Computed values

HSE06 + Boltzmann transport with a constant mean free path run on ScRhGe (P-62m), r2SCAN structure (remark: the same calculation in r2SCAN missed its lab check; the mean Hall coefficient's sign depends on the scattering that is assumed; so anisotropic that a polycrystal's value can lie far from the mean) finished: ordinary RH (B ∥ a, B → 0, 295 K) = 10.1 ×10⁻¹⁰ m³/C, initial slope dρ_H/dB of the ordinary Hall resistivity at 295 K for B ∥ c (negative if electron-like) = 21.2 ×10⁻¹⁰ m³/C, ordinary RH at 295 K (low-field limit, directional average, negative if electron-like) = 13.8 ×10⁻¹⁰ m³/C
harmonic transition-state theory on RPBE//rev-vdW-DF2 run on the reaction Al(CH3)Cl* → AlCl* + CH3* on Mo(110) (remark: a pose with a barely broken bond is lower) finished: log10 k_fwd (s⁻¹) at 200 °C = 5.7, log10 k_fwd (s⁻¹) at 300 °C = 6.8, log10 k_fwd (s⁻¹) at 400 °C = 7.5